HfSSe, nanosheet, uniaxial ε = +3.2% along the shortest lattice translation by GGA-PBE (remark: without LO-TO splitting) -> highest phonon wavenumber at q = 0 (without LO–TO splitting) 294 cm-1
OsAl2 in I4/mmm, +1.6% biaxial strain in the (001) plane by GGA-PBE (remark: without LO-TO splitting) -> highest phonon wavenumber at q = 0 (without LO–TO splitting) 451 cm-1
Al3Ga4As6P in I-4m2, tetragonal by MACE-MPA-0 (machine-learned potential) (remark: without LO-TO splitting) -> highest phonon wavenumber at q = 0 (without LO–TO splitting) 392 cm-1
In3P2As in P3m1, trigonal by GFN1-xTB (tight binding) (remark: without LO-TO splitting) -> highest phonon wavenumber at q = 0 (without LO–TO splitting) 337 cm-1
TaGe in F-43m, cubic by r2SCAN meta-GGA (remark: without LO-TO splitting) -> highest phonon wavenumber at q = 0 (without LO–TO splitting) 244 cm-1
GaAl4PAs4 in R3m, -2% biaxial strain in the (0001) plane by GGA-PBE (remark: without LO-TO splitting) -> highest phonon wavenumber at q = 0 (without LO–TO splitting) 432 cm-1
TiSiO4 in Cmmm, +1% biaxial strain in the (010) plane by rigid-ion Morse (force field) (remark: without LO-TO splitting) -> highest phonon wavenumber at q = 0 (without LO–TO splitting) 938 cm-1
Al2BiLuO6 in P4/mmm, tetragonal, under an applied pressure of 10 GPa by MACE-MPA-0+D3(BJ) (machine-learned potential) (remark: without LO-TO splitting) -> highest phonon wavenumber at q = 0 (without LO–TO splitting) 851 cm-1
fluorite-type nickel disilicide, (111) in-plane biaxial strain of +1% by SevenNet-l3i5 (machine-learned potential) (remark: without LO-TO splitting) -> highest phonon wavenumber at q = 0 (without LO–TO splitting) 273 cm-1
Ti3Al in P63/mmc, +3.6% shear strain between [0001] and [1-100] by PET-MAD-S 1.6 (machine-learned potential) (remark: without LO-TO splitting) -> highest phonon wavenumber at q = 0 (without LO–TO splitting) 312 cm-1
FeTeSe in Pmn21, orthorhombic, -1.5% strain applied along the [010] axis by GGA-PBEsol (remark: without LO-TO splitting) -> highest phonon wavenumber at q = 0 (without LO–TO splitting) 298 cm-1
anti-Ruddlesden-Popper Ba4Sb2O by GGA-PBE (remark: without LO-TO splitting) -> highest phonon wavenumber at q = 0 (without LO–TO splitting) 188 cm-1
NiAs-type nickel antimonide, (0001) in-plane biaxial strain of -1% by PET-MAD-S 1.6 (machine-learned potential) (remark: without LO-TO splitting) -> highest phonon wavenumber at q = 0 (without LO–TO splitting) 252 cm-1
B6O in R-3m, -1.6% uniaxial strain along [1-100] by GGA-PBEsol (remark: without LO-TO splitting) -> highest phonon wavenumber at q = 0 (without LO–TO splitting) 1161 cm-1
WHfGeSiO8 in P-1, triclinic by PET-MAD-S 1.6 (machine-learned potential) (remark: without LO-TO splitting) -> highest phonon wavenumber at q = 0 (without LO–TO splitting) 849 cm-1
1T-titanium diselenide by rev-vdW-DF2 (remark: without LO-TO splitting) -> highest phonon wavenumber at q = 0 (without LO–TO splitting) 298 cm-1